First-principles data

* Pd3Au12In (P4/mmm): r2SCAN meta-GGA imaginary dielectric function ε2 (interband only) at 0.5 eV 78, imaginary dielectric function ε2 (interband only) at 0.75 eV 40, imaginary dielectric function ε2 (interband only) at 1 eV 22, imaginary dielectric function ε2 (interband only) at 1.25 eV 16, imaginary dielectric function ε2 (interband only) at 1.5 eV 14, imaginary dielectric function ε2 (interband only) at 2 eV 10
* Rh2CuAl8 (C2/m): r2SCAN meta-GGA imaginary dielectric function ε2 (interband only) at 0.5 eV 72, imaginary dielectric function ε2 (interband only) at 0.75 eV 49, imaginary dielectric function ε2 (interband only) at 1 eV 41, imaginary dielectric function ε2 (interband only) at 1.25 eV 28, imaginary dielectric function ε2 (interband only) at 1.5 eV 23, imaginary dielectric function ε2 (interband only) at 2 eV 23
* Ni2AuSn2Sb2 (R-3m): r2SCAN meta-GGA imaginary dielectric function ε2 (interband only) at 0.5 eV 71, imaginary dielectric function ε2 (interband only) at 0.75 eV 45, imaginary dielectric function ε2 (interband only) at 1 eV 31, imaginary dielectric function ε2 (interband only) at 1.25 eV 28, imaginary dielectric function ε2 (interband only) at 1.5 eV 29, imaginary dielectric function ε2 (interband only) at 2 eV 28
* Y5IrPd4 (P4/mmm): r2SCAN meta-GGA imaginary dielectric function ε2 (interband only) at 3 eV 6.2, imaginary dielectric function ε2 (interband only) at 5 eV 10
* Zr2ZnAs (P21/m): r2SCAN meta-GGA imaginary dielectric function ε2 (interband only) at 3 eV 14, imaginary dielectric function ε2 (interband only) at 5 eV 9.1
* YSc2RhIn3Ge2 (Amm2): r2SCAN meta-GGA imaginary dielectric function ε2 (interband only) at 3 eV 19, imaginary dielectric function ε2 (interband only) at 5 eV 8.7
* Li6Tl3In (P21/m): r2SCAN meta-GGA imaginary dielectric function ε2 (interband only) at 3 eV 3.6, imaginary dielectric function ε2 (interband only) at 5 eV 2.8
* RbK2(CO3)2 (R-3m): r2SCAN meta-GGA imaginary dielectric function ε2 (interband only) at 0.5 eV 0.00, imaginary dielectric function ε2 (interband only) at 0.75 eV 0.00, imaginary dielectric function ε2 (interband only) at 1 eV 0.00, imaginary dielectric function ε2 (interband only) at 1.25 eV 0.04, imaginary dielectric function ε2 (interband only) at 1.5 eV 0.48, imaginary dielectric function ε2 (interband only) at 2 eV 0.57
* Ce3UO8 (R-3m): r2SCAN+U imaginary dielectric function ε2 (interband only) at 3 eV 3.4, imaginary dielectric function ε2 (interband only) at 5 eV 3.9
* gamma2-Cr5Al8: r2SCAN meta-GGA imaginary dielectric function ε2 (interband only) at 3 eV 19, imaginary dielectric function ε2 (interband only) at 5 eV 11
* Ag4BiSb (F-43m): r2SCAN meta-GGA imaginary dielectric function ε2 (interband only) at 0.5 eV 51, imaginary dielectric function ε2 (interband only) at 0.75 eV 62, imaginary dielectric function ε2 (interband only) at 1 eV 36, imaginary dielectric function ε2 (interband only) at 1.25 eV 27, imaginary dielectric function ε2 (interband only) at 1.5 eV 29, imaginary dielectric function ε2 (interband only) at 2 eV 22
* La2Pt3AlGe4 (P-4m2): r2SCAN meta-GGA imaginary dielectric function ε2 (interband only) at 0.5 eV 57, imaginary dielectric function ε2 (interband only) at 0.75 eV 27, imaginary dielectric function ε2 (interband only) at 1 eV 24, imaginary dielectric function ε2 (interband only) at 1.25 eV 19, imaginary dielectric function ε2 (interband only) at 1.5 eV 16, imaginary dielectric function ε2 (interband only) at 2 eV 15